Simulation summary

When the fourth transition state in the aqueous cleavage of the B-O bond of B(OH)2-OSi(OH)3 (a cluster model of borosilicate glass) by HF (1 further explicit water, etchant at 1 mol/L, associative path; at this point: B-O breaks) is calculated with ωB97M-V/SMD//B3LYP-D4, the bond order (Wiberg) of the B–O linkage to the departing fragment is 0.30, the charge of the central B in Knizia's intrinsic atomic orbital scheme is 1.00 e and the IAO charge on the leaving O is -0.83 e.